DFT results

1. Ta2NbWC2 (space group P3m1): HSE theoretical energy band gap 0.00 eV
2. TiCo (space group Cmcm), (001) surface, 6.0 Å film: HSE (remark: doubtful: it includes the strain energy of another functional's geometry) E_surf 2.62 J/m^2